HfGeTe [P4/nmm] by DFT-r2SCAN -> magnetic moment 0.00 μB per atom
Cu2HgGeSeS3 [Cm] by DFT-r2SCAN -> magnetic moment 0.00 μB per atom
Hf4CN2 [C2/m] by DFT-r2SCAN -> magnetic moment 0.00 μB per atom
ordered Hf0.5Zr0.5Al3 [P4/mmm] by DFT-PBEsol -> magnetic moment 0.00 μB per atom